First-principles data

At the PET-OMAD-S (machine-learned potential) level, CuAl2-type Mo2B (+0.5% [001] uniaxial strain) shows an energy relative to the unstrained cell of 0.273 meV/atom and a uniaxial stress, positive in tension of 1.448 GPa.

At the TM level, Tl2CdPbS4 in I-42m, no. 121 (remark: doubtful: the gap is so narrow that the bands may be inverted) shows a hole mass (harmonic mean over directions) of 0.482 m_e.